First-principles data

1. HfPd4Te5Se5 (space group P3m1): vdW-DF-cx heat of formation -0.4 eV atom⁻¹
2. Li2BiVO6 (space group P4/m): PBEsol heat of formation -1.6 eV atom⁻¹
3. Al2Ga3InP2As4 (space group P1), P1-ordered, unlike-pair fraction 36%: PBEsol heat of formation -0.4 eV atom⁻¹
4. SnInAgO4 (space group Pmc21): SevenNet-l3i5 (machine-learned potential) heat of formation -1.2 eV atom⁻¹